Simulation summary

ZrTi2MoSi8 [C222], -1.2% uniaxial strain along [001] / PW91 / D(E) averaged from about 0.4 eV below to about 0.4 eV above EF 0.350 states/eV per atom
Zn₆Sb₃BrCl₂ [P31m, No. 157] / PBE+D3(BJ) / D(E) averaged from about 0.4 eV below to about 0.4 eV above EF 0.164 states/eV per atom
Cu₂CoSnSe₄ [Fmm2, No. 42], sheared by +2.25% between the [100] and [010] axes / DFT-LDA / D(E) averaged from about 0.4 eV below to about 0.4 eV above EF 0.603 states/eV per atom / highest spin moment of any atom 1.261 Bohr magnetons / strain energy Es 0.341 meV/atom / shearing stress 0.233 GPa
Au₅Cu₃Sn₈ [C2/m, No. 12], (001) biaxial strain, ε = +1.5% / r2SCAN meta-GGA / D(E) averaged from about 0.4 eV below to about 0.4 eV above EF 0.336 states/eV per atom / strain energy Es 3.618 meV/atom / average in-plane stress (tensile positive) 1.678 GPa
Ta3Mo2CrN6 [P3m1], -0.5% biaxial strain in the (0001) plane / DFT (PBE) / D(E) averaged from about 0.4 eV below to about 0.4 eV above EF 0.431 states/eV per atom
Pb₂Sc₂Se₅ [P3m1, No. 156], 29% unlike-species pairs, P3m1 ordering / rev-vdW-DF2 / D(E) averaged from about 0.4 eV below to about 0.4 eV above EF 0.369 states/eV per atom / total energy with respect to the P-3m1 configuration with 29% unlike-atom pairs 63.17 meV/atom
WHfSTe3 [P-3m1] / DFT-LDA / D(E) averaged from about 0.4 eV below to about 0.4 eV above EF 0.372 states/eV per atom
In₃Al₃N₂As₄ [P3m1, No. 156] / optB88-vdW / D(E) averaged from about 0.4 eV below to about 0.4 eV above EF 0.110 states/eV per atom
Zr3CN2 [C2/m], +5.4% shear strain between [001] and [010] / PW91 / D(E) averaged from about 0.4 eV below to about 0.4 eV above EF 0.291 states/eV per atom
TaMo₃S₈ [P-6m2, No. 187], (0001) biaxial strain, ε∥ = +4.5%, ε⊥ = 0 / PBE+D3(BJ) / D(E) averaged from about 0.4 eV below to about 0.4 eV above EF 0.195 states/eV per atom / strain energy Es 56.56 meV/atom / average in-plane stress (tensile positive) 10.65 GPa
Ge5C7 [P3m1] / rVV10 / D(E) averaged from about 0.4 eV below to about 0.4 eV above EF 0.146 states/eV per atom
In₆GaP₅As₂ [I4mm, No. 107], (001) biaxial strain, ε = +1.6% / DFT (PBEsol) (remark: doubtful: the average over energy may be far from the value at the Fermi level itself, and can even change the other way) / D(E) averaged from about 0.4 eV below to about 0.4 eV above EF 0.467 states/eV per atom
Zr₂S₃Se [P-6m2, No. 187] / GFN1-xTB (tight binding) (remark: doubtful: it relaxed to a cell whose proportions differ from the given one's by over 8%) / D(E) averaged from about 0.4 eV below to about 0.4 eV above EF 0.570 states/eV per atom
NbW2Mo [C2/m], C2/m order with 67% unlike pairs / SCAN / D(E) averaged from about 0.4 eV below to about 0.4 eV above EF 0.412 states/eV per atom
WFeCu₂Sb₂ [P4mm, No. 99], uniaxial [110] strain of +1.5% / DFT (PBE) (remark: doubtful: the average over energy may be far from the value at the Fermi level itself, and can even change the other way) / D(E) averaged from about 0.4 eV below to about 0.4 eV above EF 0.697 states/eV per atom
W3SnS3Se5 [P3m1] / GFN1-xTB (tight binding) (remark: doubtful: it relaxed to a cell whose proportions differ from the given one's by over 8%) / D(E) averaged from about 0.4 eV below to about 0.4 eV above EF 0.099 states/eV per atom